DFT results

## MgTaN2 (P63/mmc)
DFT-r2SCAN results
volume: 10.3 Å³/atom